Within r²SCAN, Ti5Fe4Ir (P4/mmm) is found to have a Ti 3d PDOS at EF (states/eV/Ti atom) of 0.37, a Fe 3d PDOS at EF (states/eV/Fe atom) of 0.62 and an Ir 5d PDOS at EF (states/eV/Ir atom) of 0.17.

Zr3TiNb3N8 (R-3m) was studied in r²SCAN, where its Zr 4d PDOS at EF (states/eV/Zr atom) equals 0.41, its Ti 3d PDOS at EF (states/eV/Ti atom) equals 1.15, its Nb 4d PDOS at EF (states/eV/Nb atom) equals 0.87 and its N 2p PDOS at EF (states/eV/N atom) equals 0.13.

MgTiPdZn (F-43m) was studied in r²SCAN, where its Ti 3d PDOS at EF (states/eV/Ti atom) equals 1.67, its Pd 4d PDOS at EF (states/eV/Pd atom) equals 0.19 and its Zn 3d PDOS at EF (states/eV/Zn atom) equals 0.019.

Within r²SCAN, BaYPt (#129) is found to have a Ba 5d PDOS at EF (states/eV/Ba atom) of 1.33, an Y 4d PDOS at EF (states/eV/Y atom) of 1.42 and a Pt 5d PDOS at EF (states/eV/Pt atom) of 0.17.

MgHfZr2 (#166) was studied in r²SCAN, where its Hf 5d PDOS at EF (states/eV/Hf atom) equals 0.87 and its Zr 4d PDOS at EF (states/eV/Zr atom) equals 1.23.

Within r²SCAN, VFeRhGa (F-43m) is found to have a V 3d PDOS at EF (states/eV/V atom) of 0.51, a Fe 3d PDOS at EF (states/eV/Fe atom) of 0.43, a Rh 4d PDOS at EF (states/eV/Rh atom) of 0.30, a Ga 4s PDOS at EF (states/eV/Ga atom) of 0.009 and a Ga 4p PDOS at EF (states/eV/Ga atom) of 0.13.

Within r²SCAN, MgHfZr2C (#123) is found to have a Hf 5d PDOS at EF (states/eV/Hf atom) of 0.70, a Zr 4d PDOS at EF (states/eV/Zr atom) of 0.69 and a C 2p PDOS at EF (states/eV/C atom) of 0.059.

Ti3Fe2Rh (P4/mmm) was studied in r²SCAN, where its Ti 3d PDOS at EF (states/eV/Ti atom) equals 0.40, its Fe 3d PDOS at EF (states/eV/Fe atom) equals 0.35 and its Rh 4d PDOS at EF (states/eV/Rh atom) equals 0.20.